Calculated properties

* Na2PdP2O7 in Imm2, #44: G0W0 with the Bethe-Salpeter equation (from r2SCAN) (remark: estimated for the indirect exciton, with the direct one at 2.27 eV) calculated optical band gap (G0W0-BSE) 2.07 eV
* SrPdGe3 in I4mm, #107: GGA-PBEsol logarithmic average phonon frequency ω_log 13.4 meV, defect-free London length λL 46 nm, clean-limit coherence length 1399 nm, λ⟨ω²⟩ 116 meV²
* ZrNiSiH in P-6m2: GGA-PBEsol ρ(300 K) 34.0 μΩ-cm
* HfSnO3 in R3m, #160: r2SCAN meta-GGA calculated density 7.97 g/cm3, energy above the convex hull of competing phases 144 meV/atom, cohesive energy of the solid 6.33 eV/atom
* Zr2CuSi4 in Cmcm, #63: r2SCAN meta-GGA calculated density 5.31 g/cm3, energy above the convex hull of competing phases 5 meV/atom, cohesive energy of the solid 5.45 eV/atom, total DOS at the Fermi energy 0.27 per eV per atom
* AgBiSeS in Cmc2_1, #36: an optimally tuned hybrid (PBE-based, with a spin-orbit correction) offset of the lowest direct gap above the band gap, calculated with the optimally tuned hybrid 0.26 eV
* LiNi2Sn3 in P-6m2: r2SCAN meta-GGA minimum over directions of the r2SCAN phonon-limited resistivity ρ at 300 K 9.41 μΩ-cm, r2SCAN electrical resistivity anisotropy ratio (max/min) 3.64, ρph(77 K) from Ziman's formula with r2SCAN 2.18 μΩ-cm, temperature coefficient of resistivity (TCR) due to electron-phonon scattering at 300 K, calculated with r2SCAN 0.357 % per K, τ_Drude (300 K, r2SCAN) 14.3 fs, plasma energy ħω_p (r2SCAN) 5.25 eV
* NaIn(CO3)2 in P2/c: HSE06 hybrid DFT net magnetic moment μ 0.00 μ_B/atom